Computed values

Mn₄Fe₂PtNi₃ in P4mm, No. 99, (110) slab, 4.0 Å slab / WC (remark: doubtful: it includes the strain energy of another functional's geometry) / surface energy 2.50 J/m²
HfNi2Ga in Fm-3m, (110) surface, 6.4 Å film / AM05 (remark: doubtful: it includes the strain energy of another functional's geometry) / surface energy 2.04 J/m²
SrLaSi4 in I-4m2, (100) surface, 8.7 Å film / HISS+SOC (remark: doubtful: it includes the strain energy of another functional's geometry) / surface energy 0.99 J/m²
Y₂PtSi in Amm2, No. 38, (010) slab, 5.9 Å slab / PBEsol / surface energy 1.50 J/m²
CsCl-type ScAg, (110) slab, 14.4 Å slab / r²SCAN / surface energy 1.26 J/m²
CV₂ in Pbcn, No. 60, (110) slab, 3.5 Å slab / r²SCAN / surface energy 2.89 J/m²
chalcopyrite-ordered GaAs₀.₅Sb₀.₅, (110) slab, 4.2 Å slab / PBEsol / surface energy 0.50 J/m²
CaMg₅Ga₂ in Immm, No. 71, (010) slab, 12.6 Å slab / PBEsol / surface energy 0.77 J/m²
Ni₄Zn in R3̄m, No. 166, (101̄1) slab, 8.6 Å slab / HISS (remark: doubtful: it includes the strain energy of another functional's geometry) / surface energy 0.84 J/m²
MoSi2-type Au₂Al, (100) slab, 11.7 Å slab / EAM (force field) / surface energy 1.09 J/m²
SnTe₅ in P2/m, No. 10, (100) slab, 5.5 Å slab / optPBE-vdW (remark: doubtful: it includes the strain energy of another functional's geometry) / surface energy 0.32 J/m²
LaAuZn₂ in Cmcm, No. 63, (001) slab, 6.8 Å slab / PBEsol / surface energy 1.12 J/m²
Y₂Te₃ in Fddd, No. 70, (100) slab, 8.6 Å slab / r²SCAN / surface energy 0.70 J/m²
YIrGa in Pnma, No. 62, (001) slab, 3.8 Å slab / r²SCAN / surface energy 1.32 J/m²
Pt in P6₃/mmc, No. 194, (101̄1) slab, 8.6 Å slab / PET-MAD-S 1.6 (machine-learned potential) / surface energy 1.54 J/m²; vs experiment: Pt (phase not stated): mean surface energy = 2.28 J/m² (at melting point)
Ti₃MoIr₂ in Cmmm, No. 65, (010) slab, 13.1 Å slab / LDA (remark: doubtful: it includes the strain energy of another functional's geometry) / surface energy 2.84 J/m²
Zn₅SSe₂Te₂ in Cm, No. 8, (010) slab, 6.1 Å slab / SOGGA (remark: doubtful: it includes the strain energy of another functional's geometry) / surface energy 0.39 J/m²
Sr₂SnS₃ in C2/c, No. 15, (001) slab, 4.0 Å slab / r2SCAN+rVV10 / surface energy 0.71 J/m²
MgAg2TiSe4 in I-4, (100) surface, 8.9 Å film / PBEsol / surface energy 0.32 J/m²
ordered Mg₀.₅Cd₀.₅O in Pmmn, No. 59, (010) slab, 6.7 Å slab / MACE-MPA-0 (machine-learned potential) / surface energy 0.57 J/m²
NbWAl₆ in C2/m, No. 12, (010) slab, 9.7 Å slab / r²SCAN / surface energy 1.89 J/m²
orthorhombic perovskite ZnGeO₃, (001) slab, 10.0 Å slab / r2SCAN+rVV10 / surface energy 1.67 J/m²
Ca2SnSe4 in Pbam, (010) surface, 11.7 Å film / HSEsol (remark: doubtful: it includes the strain energy of another functional's geometry) / surface energy 0.64 J/m²
Pd₂CuIn in I4/mmm, No. 139, (100) slab, 6.1 Å slab / vdW-DF3-opt1 (remark: doubtful: it includes the strain energy of another functional's geometry) / surface energy 1.55 J/m²